When a Bi-for-Pd substitution (Bi_Pd) in PdSnF₆ in P-31c (25% Bi doping) is calculated with r²SCAN+SOC (remark: doubtful: the average over energy may be far from the value at the Fermi level itself, and can even change the other way), the density of states within about 0.4 eV of the Fermi level is 0.490 states/eV per atom.

We ran PBEsol on Ba₃Sr₅Bi₈O₂₀ in Pm and found that its hole mass (harmonic mean over directions) is 1.514 m_e and its energy of mixing from Sr2Bi2O5 and Ba2Bi2O5 in the Pnma structure is 4.632 meV/atom.